According to LAK on r2SCAN geometries, an In atom (neighbours O at 2.08, 2.11, 2.21, 2.25, 2.42 and 2.46 Å; nearest metal Ga at 3.18 Å; 5.35 Å from the defect) at an O vacancy (charge +1; the missing O was bonded to 2 In, 1 Ga and 1 Zn; nearest metals Zn at 1.8 Å, In at 2.0 Å, Ga at 2.1 Å, In at 3.1 Å and Ga at 3.6 Å) in amorphous InGaZnO4 generated with a cooling rate of 3 K/ps (remark: not checked against measurements; a learned potential made the glass; it may ionize in a larger cell; the isotropic part lacks core polarization; this form is never the stable one in HSE06) has an a_iso(¹¹⁵In) of 92.0 MHz, a principal value of A(¹¹⁵In) with the smallest magnitude of 90.0 MHz, a principal hyperfine parameter Aii of ¹¹⁵In (second largest in magnitude) of 90.0 MHz and a principal value of A(¹¹⁵In) with the largest magnitude of 95.0 MHz.